Within PBEsol+D3(BJ), Cd2SSe (space group P4/mmm) (remark: doubtful: it includes the strain energy of another functional's geometry) is found to have a formation energy of -0.53 eV atom⁻¹.

Within MACE-MPA-0 (machine-learned potential), InAlSO2 (space group P1) is found to have a K_0 of 64 GPa.

Within PBE, NaLiTaNbO6 (space group R3) is found to have an electron effective mass of 1.11 m₀.

the wurtzite BeTe(11-20) surface (t_film = 16.0 Å) was studied in PBEsol, where its electron affinity (EA) equals 3.13 eV.

Within revPBE+D3(BJ), a neutral tin-site vacancy (V(Sn)) (next to 4 Sn) in Ge2Sn3 (space group C2/m) (tin-rich, 30 atoms/cell) (remark: doubtful: it includes the strain energy of another functional's geometry) is found to have an energy of formation of 1.17 eV.

Within HSEsol, Hf2TiGeO8 (space group P1) (remark: doubtful: it includes the strain energy of another functional's geometry) is found to have an alloy formation enthalpy from the Pc parent compounds HfTiO4 and HfGeO4 of 1.684 meV atom⁻¹.

Within HSE06@PBE, the tetragonal gamma-LiAlO2(001) surface (t_film = 6.3 Å) is found to have a calculated smallest direct gap of 5.534 eV.

Oxygen substituting for nitrogen (O(N)) (next to 3 In and 3 Ti) in Ti2InN3 (space group P-3m1) (substituted fraction x = 1/12) was studied in MACE-MPA-0 (machine-learned potential), where its substitution energy E_sub equals -2.40 eV.

Within revPBE, a 2D sheet of MnNiCl4 is found to have a magnetization M of 1.17 μB per atom.

Within HSE06@PBE, a 2D sheet of W2MoS5Se (space group Cm) (1L nanosheet) is found to have a calculated VBM–CBM gap of 2.26 eV.

A neutral Ga vacancy (site 2 of 3) in GaAlN2 (space group Cm) (36-atom cell) was studied in PBE0@PBE, where its calculated largest energy gap near the Fermi level equals 2.097 eV, its calculated highest occupied to lowest unoccupied eigenvalue gap equals 1.176 eV, its net spin magnetization integrated over the cell equals 3 Bohr magnetons and its maximum spin magnetic moment on a single atom equals 0.224 Bohr magnetons.

SnSi2O6 (space group C2) was studied in MACE-MPA-0 (machine-learned potential), where its average volume per atom equals 14.9 A^3/atom.